L10 CdPt (r²SCAN geometry) was studied in r2SCAN + Boltzmann transport with a constant relaxation time (remark: this method missed its lab check on Hall coefficients for a constant mean free path; the mean Hall coefficient's sign depends on the scattering that is assumed), where its ordinary weak-field Hall coefficient at 295 K (negative if electron-like) (field along a) equals -0.456 ×10⁻¹⁰ m³/C, its ordinary weak-field Hall coefficient at 295 K (negative if electron-like) (field along c) equals 1.18 ×10⁻¹⁰ m³/C and its ordinary weak-field Hall coefficient at 295 K (negative if electron-like) (averaged over directions) equals 0.088 ×10⁻¹⁰ m³/C.
Within r2SCAN + Boltzmann transport with a constant relaxation time, Au2Sr3 (R-3, #148) (r²SCAN geometry) (remark: this method missed its lab check on Hall coefficients for a constant mean free path; the mean Hall coefficient's sign depends on the scattering that is assumed) is found to have an ordinary weak-field Hall coefficient at 295 K (negative if electron-like) (field along a) of -2.50 ×10⁻¹⁰ m³/C, an ordinary weak-field Hall coefficient at 295 K (negative if electron-like) (field along c) of 2.04 ×10⁻¹⁰ m³/C and an ordinary weak-field Hall coefficient at 295 K (negative if electron-like) (averaged over directions) of -0.983 ×10⁻¹⁰ m³/C.
CdCu2Ca5 (I4/mcm, #140) (r²SCAN geometry) was studied in r2SCAN + Boltzmann transport with a constant relaxation time (remark: this method missed its lab check on Hall coefficients for a constant mean free path; a component's sign depends on the scattering that is assumed), where its ordinary weak-field Hall coefficient at 295 K (negative if electron-like) (field along a) equals -4.61 ×10⁻¹⁰ m³/C, its ordinary weak-field Hall coefficient at 295 K (negative if electron-like) (field along c) equals -2.66 ×10⁻¹⁰ m³/C and its ordinary weak-field Hall coefficient at 295 K (negative if electron-like) (averaged over directions) equals -3.96 ×10⁻¹⁰ m³/C.
Within LAK + Boltzmann transport with a constant relaxation time, C15 Ni2La (Fd-3m, #227) (r²SCAN geometry) (remark: the same calculation in r2SCAN missed its lab check on Hall coefficients for a constant mean free path) is found to have an ordinary weak-field Hall coefficient at 295 K (negative if electron-like) of 2.63 ×10⁻¹⁰ m³/C.
CdBa (Pm-3m, #221) (r²SCAN geometry) was studied in HSE06 + Boltzmann transport with a constant relaxation time (remark: the same calculation in r2SCAN missed its lab check on Hall coefficients for a constant mean free path), where its ordinary weak-field Hall coefficient at 295 K (negative if electron-like) equals 0.372 ×10⁻¹⁰ m³/C.
PdNiAs (P-62m, #189) (r²SCAN geometry) was studied in PBEsol + Boltzmann transport with a constant relaxation time (remark: the same calculation in r2SCAN missed its lab check on Hall coefficients for a constant mean free path), where its ordinary weak-field Hall coefficient at 295 K (negative if electron-like) (field along a) equals 1.99 ×10⁻¹⁰ m³/C, its ordinary weak-field Hall coefficient at 295 K (negative if electron-like) (field along c) equals -0.615 ×10⁻¹⁰ m³/C and its ordinary weak-field Hall coefficient at 295 K (negative if electron-like) (averaged over directions) equals 1.12 ×10⁻¹⁰ m³/C.
Within r2SCAN + spin-orbit coupling + Boltzmann transport with a constant relaxation time, Cd2Ba3As4 (C2/m, #12) (crystal structure from r²SCAN, cell edges b, c, a in order of increasing length) (remark: the same calculation in r2SCAN missed its lab check on Hall coefficients for a constant mean free path; without dispersion, so weakly bound layers or chains may lie too far apart; its Fermi surface is small, so slight doping could change this greatly; it has a gap, or nearly one, in some functional, so may be no metal; a component's sign depends on the scattering that is assumed; so anisotropic that a polycrystal's value can lie far from the mean) is found to have an ordinary weak-field Hall coefficient at 295 K (negative if electron-like) (averaged over directions) of 154 ×10⁻¹⁰ m³/C.
Ni16La7 (I-42m, #121) (r²SCAN geometry) was studied in PBEsol + Boltzmann transport with a constant mean free path (remark: the same calculation in r2SCAN missed its lab check), where its ordinary weak-field Hall coefficient at 295 K (negative if electron-like) (field along a) equals 2.33 ×10⁻¹⁰ m³/C, its ordinary weak-field Hall coefficient at 295 K (negative if electron-like) (field along c) equals 3.45 ×10⁻¹⁰ m³/C and its ordinary weak-field Hall coefficient at 295 K (negative if electron-like) (averaged over directions) equals 2.71 ×10⁻¹⁰ m³/C.
Within r2SCAN + Boltzmann transport with a constant relaxation time, ZrAs2 (Pnma, #62) (DFT-r2SCAN optimised structure, b_0 < a_0 < c_0) (remark: this method missed its lab check on Hall coefficients for a constant mean free path; the mean Hall coefficient's sign depends on the scattering that is assumed; so anisotropic that a polycrystal's value can lie far from the mean) is found to have an ordinary weak-field Hall coefficient at 295 K (negative if electron-like) (field along a) of 46.3 ×10⁻¹⁰ m³/C, an ordinary weak-field Hall coefficient at 295 K (negative if electron-like) (field along b) of -31.5 ×10⁻¹⁰ m³/C, an ordinary weak-field Hall coefficient at 295 K (negative if electron-like) (field along c) of 9.03 ×10⁻¹⁰ m³/C and an ordinary weak-field Hall coefficient at 295 K (negative if electron-like) (averaged over directions) of 7.96 ×10⁻¹⁰ m³/C.
Within HSE06 + Boltzmann transport with a constant relaxation time, LaNi2B2C (I4/mmm) (r2SCAN structure) (remark: the same calculation in r2SCAN missed its lab check on Hall coefficients for a constant mean free path; a component's sign depends on the scattering that is assumed) is found to have an ordinary weak-field Hall coefficient at 295 K (negative if electron-like) (field along a) of -0.667 ×10⁻¹⁰ m³/C, an ordinary weak-field Hall coefficient at 295 K (negative if electron-like) (field along c) of -0.320 ×10⁻¹⁰ m³/C and an ordinary weak-field Hall coefficient at 295 K (negative if electron-like) (averaged over directions) of -0.552 ×10⁻¹⁰ m³/C.
B2 GaRh (r²SCAN geometry) was studied in PBEsol + Boltzmann transport with a constant relaxation time (remark: the same calculation in r2SCAN missed its lab check on Hall coefficients for a constant mean free path; the mean Hall coefficient's sign depends on the scattering that is assumed), where its ordinary weak-field Hall coefficient at 295 K (negative if electron-like) equals 0.319 ×10⁻¹⁰ m³/C.
Within PBEsol + Boltzmann transport with a constant mean free path, ZrTe3 (P21/m, #11) (DFT-r2SCAN optimised structure, b_0 < a_0 < c_0) (remark: the same calculation in r2SCAN missed its lab check; without dispersion, so weakly bound layers or chains may lie too far apart; a component's sign depends on the scattering that is assumed; so anisotropic that a polycrystal's value can lie far from the mean; numerically unsure, as it hardly conducts in one direction) is found to have an ordinary weak-field Hall coefficient at 295 K (negative if electron-like) (averaged over directions) of -12.7 ×10⁻¹⁰ m³/C.
Pt3Ca5 (I4/mcm, #140) (r²SCAN geometry) was studied in LAK + Boltzmann transport with a constant relaxation time (remark: the same calculation in r2SCAN missed its lab check on Hall coefficients for a constant mean free path), where its ordinary weak-field Hall coefficient at 295 K (negative if electron-like) (field along a) equals 3.33 ×10⁻¹⁰ m³/C, its ordinary weak-field Hall coefficient at 295 K (negative if electron-like) (field along c) equals 2.93 ×10⁻¹⁰ m³/C and its ordinary weak-field Hall coefficient at 295 K (negative if electron-like) (averaged over directions) equals 3.20 ×10⁻¹⁰ m³/C.
Within r2SCAN + spin-orbit coupling + Boltzmann transport with a constant relaxation time, B2 CdCa (r²SCAN geometry) (remark: the same calculation in r2SCAN missed its lab check on Hall coefficients for a constant mean free path) is found to have an ordinary weak-field Hall coefficient at 295 K (negative if electron-like) of -0.031 ×10⁻¹⁰ m³/C.
PdBe5 (F-43m) (r2SCAN structure) was studied in LAK + Boltzmann transport with a constant relaxation time (remark: the same calculation in r2SCAN missed its lab check on Hall coefficients for a constant mean free path), where its ordinary weak-field Hall coefficient at 295 K (negative if electron-like) equals 17.1 ×10⁻¹⁰ m³/C.
Chevrel phase InMo6Se8 (R-3) (r2SCAN structure) was studied in PBEsol + Boltzmann transport with a constant relaxation time (remark: the same calculation in r2SCAN missed its lab check on Hall coefficients for a constant mean free path; a component's sign depends on the scattering that is assumed), where its ordinary weak-field Hall coefficient at 295 K (negative if electron-like) (field along a) equals -12.6 ×10⁻¹⁰ m³/C, its ordinary weak-field Hall coefficient at 295 K (negative if electron-like) (field along c) equals -11.1 ×10⁻¹⁰ m³/C and its ordinary weak-field Hall coefficient at 295 K (negative if electron-like) (averaged over directions) equals -12.1 ×10⁻¹⁰ m³/C.
AgPd2Ca2 (Immm, #71) (r2SCAN-optimized geometry with lattice parameters a < b < c) was studied in r2SCAN + Boltzmann transport with a constant mean free path (remark: this method missed its lab check), where its ordinary weak-field Hall coefficient at 295 K (negative if electron-like) (field along a) equals -2.95 ×10⁻¹⁰ m³/C, its ordinary weak-field Hall coefficient at 295 K (negative if electron-like) (field along b) equals -4.61 ×10⁻¹⁰ m³/C, its ordinary weak-field Hall coefficient at 295 K (negative if electron-like) (field along c) equals -1.98 ×10⁻¹⁰ m³/C and its ordinary weak-field Hall coefficient at 295 K (negative if electron-like) (averaged over directions) equals -3.18 ×10⁻¹⁰ m³/C.
Within LAK + Boltzmann transport with a constant relaxation time, Rh3Hf (Pm-3m, #221) (r²SCAN geometry) (remark: the same calculation in r2SCAN missed its lab check on Hall coefficients for a constant mean free path) is found to have an ordinary weak-field Hall coefficient at 295 K (negative if electron-like) of 1.95 ×10⁻¹⁰ m³/C.
Pt2PbO4 (P-1, #2) (r2SCAN-optimized geometry with lattice parameters a < b < c) was studied in LAK + Boltzmann transport with a constant mean free path (remark: the same calculation in r2SCAN missed its lab check; so anisotropic that a polycrystal's value can lie far from the mean), where its ordinary weak-field Hall coefficient at 295 K (negative if electron-like) (averaged over directions) equals 2.61 ×10⁻¹⁰ m³/C.
Within r2SCAN + spin-orbit coupling + Boltzmann transport with a constant relaxation time, CuZrGe (Pnma, #62) (DFT-r2SCAN optimised structure, b_0 < a_0 < c_0) (remark: the same calculation in r2SCAN missed its lab check on Hall coefficients for a constant mean free path) is found to have an ordinary weak-field Hall coefficient at 295 K (negative if electron-like) (field along a) of 4.39 ×10⁻¹⁰ m³/C, an ordinary weak-field Hall coefficient at 295 K (negative if electron-like) (field along b) of 3.54 ×10⁻¹⁰ m³/C, an ordinary weak-field Hall coefficient at 295 K (negative if electron-like) (field along c) of 2.90 ×10⁻¹⁰ m³/C and an ordinary weak-field Hall coefficient at 295 K (negative if electron-like) (averaged over directions) of 3.61 ×10⁻¹⁰ m³/C.
Within LAK + Boltzmann transport with a constant mean free path, BaRh2B2 (I4/mmm) (r2SCAN structure) (remark: the same calculation in r2SCAN missed its lab check; the mean Hall coefficient's sign depends on the scattering that is assumed) is found to have an ordinary weak-field Hall coefficient at 295 K (negative if electron-like) (field along a) of -7.51 ×10⁻¹⁰ m³/C, an ordinary weak-field Hall coefficient at 295 K (negative if electron-like) (field along c) of 17.8 ×10⁻¹⁰ m³/C and an ordinary weak-field Hall coefficient at 295 K (negative if electron-like) (averaged over directions) of 0.937 ×10⁻¹⁰ m³/C.
Pt5La (P6/mmm, #191) (r²SCAN geometry) was studied in PBEsol + Boltzmann transport with a constant mean free path (remark: the same calculation in r2SCAN missed its lab check; so anisotropic that a polycrystal's value can lie far from the mean), where its ordinary weak-field Hall coefficient at 295 K (negative if electron-like) (field along a) equals 0.227 ×10⁻¹⁰ m³/C, its ordinary weak-field Hall coefficient at 295 K (negative if electron-like) (field along c) equals 2.98 ×10⁻¹⁰ m³/C and its ordinary weak-field Hall coefficient at 295 K (negative if electron-like) (averaged over directions) equals 1.15 ×10⁻¹⁰ m³/C.
Within r2SCAN + Boltzmann transport with electron-phonon scattering, Ga (Cmcm) (axes a < c < b) (remark: this method missed its lab check on Hall coefficients for a constant mean free path; the lattice has imaginary phonons at 295 K in one or more functionals) is found to have an ordinary weak-field Hall coefficient at 295 K (negative if electron-like) (field along a) of -0.179 ×10⁻¹⁰ m³/C, an ordinary weak-field Hall coefficient at 295 K (negative if electron-like) (field along b) of -0.028 ×10⁻¹⁰ m³/C, an ordinary weak-field Hall coefficient at 295 K (negative if electron-like) (field along c) of -0.130 ×10⁻¹⁰ m³/C, an ordinary weak-field Hall coefficient at 295 K (negative if electron-like) (averaged over directions) of -0.112 ×10⁻¹⁰ m³/C and a phonon-limited Hall mobility at 295 K (from the means over directions) of 1.2 cm²/(V s).
Ni2GeP (Pbcm, #57) (r²SCAN geometry, cell setting with c < b < a) was studied in r2SCAN + Boltzmann transport with a constant relaxation time (remark: this method missed its lab check on Hall coefficients for a constant mean free path), where its ordinary weak-field Hall coefficient at 295 K (negative if electron-like) (field along a) equals 1.07 ×10⁻¹⁰ m³/C, its ordinary weak-field Hall coefficient at 295 K (negative if electron-like) (field along b) equals 0.230 ×10⁻¹⁰ m³/C, its ordinary weak-field Hall coefficient at 295 K (negative if electron-like) (field along c) equals -1.23 ×10⁻¹⁰ m³/C and its ordinary weak-field Hall coefficient at 295 K (negative if electron-like) (averaged over directions) equals 0.023 ×10⁻¹⁰ m³/C.
Within HSE06 + Boltzmann transport with a constant mean free path, CdPd5P (P4/mmm, #123) (r²SCAN geometry) (remark: the same calculation in r2SCAN missed its lab check; the mean Hall coefficient's sign depends on the scattering that is assumed) is found to have an ordinary weak-field Hall coefficient at 295 K (negative if electron-like) (field along a) of 3.88 ×10⁻¹⁰ m³/C, an ordinary weak-field Hall coefficient at 295 K (negative if electron-like) (field along c) of -0.365 ×10⁻¹⁰ m³/C and an ordinary weak-field Hall coefficient at 295 K (negative if electron-like) (averaged over directions) of 2.47 ×10⁻¹⁰ m³/C.
Within r2SCAN + Boltzmann transport with a constant relaxation time, Ta (Im-3m, #229) (r²SCAN geometry) (remark: this method missed its lab check on Hall coefficients for a constant mean free path) is found to have an ordinary weak-field Hall coefficient at 295 K (negative if electron-like) of 0.768 ×10⁻¹⁰ m³/C.
Hf2In5 (P4/mbm) (r2SCAN structure) was studied in PBEsol + Boltzmann transport with a constant mean free path (remark: the same calculation in r2SCAN missed its lab check; so anisotropic that a polycrystal's value can lie far from the mean), where its ordinary weak-field Hall coefficient at 295 K (negative if electron-like) (field along a) equals 10.1 ×10⁻¹⁰ m³/C, its ordinary weak-field Hall coefficient at 295 K (negative if electron-like) (field along c) equals 2.25 ×10⁻¹⁰ m³/C and its ordinary weak-field Hall coefficient at 295 K (negative if electron-like) (averaged over directions) equals 7.47 ×10⁻¹⁰ m³/C.
NiMoP (P-62m, #189) (r²SCAN geometry) was studied in HSE06 + Boltzmann transport with a constant relaxation time (remark: the same calculation in r2SCAN missed its lab check on Hall coefficients for a constant mean free path), where its ordinary weak-field Hall coefficient at 295 K (negative if electron-like) (field along a) equals -10.6 ×10⁻¹⁰ m³/C, its ordinary weak-field Hall coefficient at 295 K (negative if electron-like) (field along c) equals -10.0 ×10⁻¹⁰ m³/C and its ordinary weak-field Hall coefficient at 295 K (negative if electron-like) (averaged over directions) equals -10.4 ×10⁻¹⁰ m³/C.
Within LAK + Boltzmann transport with a constant mean free path, InAuLa (P-62m, #189) (r²SCAN geometry) (remark: the same calculation in r2SCAN missed its lab check; so anisotropic that a polycrystal's value can lie far from the mean) is found to have an ordinary weak-field Hall coefficient at 295 K (negative if electron-like) (field along a) of 3.97 ×10⁻¹⁰ m³/C, an ordinary weak-field Hall coefficient at 295 K (negative if electron-like) (field along c) of 14.5 ×10⁻¹⁰ m³/C and an ordinary weak-field Hall coefficient at 295 K (negative if electron-like) (averaged over directions) of 7.48 ×10⁻¹⁰ m³/C.
Within r2SCAN + spin-orbit coupling + Boltzmann transport with a constant mean free path, AlNiLu (P-62m, #189) (r²SCAN geometry) (remark: the same calculation in r2SCAN missed its lab check; a component's sign depends on the scattering that is assumed; so anisotropic that a polycrystal's value can lie far from the mean) is found to have an ordinary weak-field Hall coefficient at 295 K (negative if electron-like) (field along a) of 1.39 ×10⁻¹⁰ m³/C, an ordinary weak-field Hall coefficient at 295 K (negative if electron-like) (field along c) of -0.282 ×10⁻¹⁰ m³/C and an ordinary weak-field Hall coefficient at 295 K (negative if electron-like) (averaged over directions) of 0.831 ×10⁻¹⁰ m³/C.
Within PBEsol + Boltzmann transport with a constant relaxation time, CoSb2 (Pnnm, #58) (crystal structure from r2SCAN, cell edges c, a, b in order of increasing length) (remark: the same calculation in r2SCAN missed its lab check on Hall coefficients for a constant mean free path; a component's sign depends on the scattering that is assumed; so anisotropic that a polycrystal's value can lie far from the mean) is found to have an ordinary weak-field Hall coefficient at 295 K (negative if electron-like) (field along a) of -1.48 ×10⁻¹⁰ m³/C, an ordinary weak-field Hall coefficient at 295 K (negative if electron-like) (field along b) of -1.13 ×10⁻¹⁰ m³/C, an ordinary weak-field Hall coefficient at 295 K (negative if electron-like) (field along c) of 13.5 ×10⁻¹⁰ m³/C and an ordinary weak-field Hall coefficient at 295 K (negative if electron-like) (averaged over directions) of 3.63 ×10⁻¹⁰ m³/C.
Ca4Rh3H12 (Im-3m) (r2SCAN structure) was studied in PBEsol + Boltzmann transport with a constant mean free path (remark: the same calculation in r2SCAN missed its lab check; the mean Hall coefficient's sign depends on the scattering that is assumed), where its ordinary weak-field Hall coefficient at 295 K (negative if electron-like) equals -1.00 ×10⁻¹⁰ m³/C.